DFT results

HSE06 gives NiPtAl₂ [P4/mmm] (-1.6% strain applied along the [001] axis) a calculated VBM–CBM gap of 0.00 eV. HSE06 predicts that Ni₃In₂Bi [P6/mmm] has a calculated VBM–CBM gap of 0.00 eV. TASK predicts that zinc-blende GeC [F-43m] has a calculated VBM–CBM gap of 2.24 eV. HSE06 predicts that Sr7CaAs4 [R3m] (on the lattice of Sr7CaP4) has a calculated VBM–CBM gap of 0.00 eV. HSE06 predicts that Ba2SrCaSe4 [P2/m] has a calculated VBM–CBM gap of 2.82 eV. HSE06 predicts that Sc4SiGeS2 [I-4m2] (on the lattice of Y4SiGeS2) has a calculated VBM–CBM gap of 0.00 eV. HISS gives HfZrInGa [P4mm] a calculated VBM–CBM gap of 0.00 eV. PBEsol+D3(BJ) gives ZnAsS3 [C2/m] (+0.5% biaxial strain in the (001) plane) a calculated VBM–CBM gap of 1.24 eV.